Crystal & System & Functional & Remark & Lower limit of log10 of the uptake rate on Ru(0001) over that on hydroxylated Si$_3$N$_4$ at 250 °C & Lower limit of log10 of the uptake rate on Ru(0001) over that on hydroxylated Si$_3$N$_4$ at 350 °C & log₁₀ of uptake rate on Ru(0001) over hydroxylated Si$_3$N$_4$ (upper limit, 250 °C) & log₁₀ of uptake rate on Ru(0001) over hydroxylated Si$_3$N$_4$ (upper limit, 350 °C) \\
\hline
clean Ru(0001) slab versus a β-Si$_3$N$_4$(0001) slab with mixed termination (6.0 OH + 6.0 NH per nm²) & initial uptake of tricarbonyl(trimethylenemethane)ruthenium after the inhibitor acetic acid (100 Pa; a layer with a one-molecule gap in each cell wherever it stays), precursor gas at 10 Pa & transition-state theory on optB88-vdW//r2SCAN+rVV10 (no better than guessing on published processes) & r2SCAN+rVV10 missed its lab check on sticking probabilities; first steps on ideal surfaces, not a film's selectivity; the limits are for a further step that takes 1 s or no time; the slab has a lower form; this approach missed its lab check on selectivity; uptake on Ru(0001) is rough; uptake on hydroxylated Si3N4 may be too low & -10.3 & -8.7 & -9.0 & -6.6 \\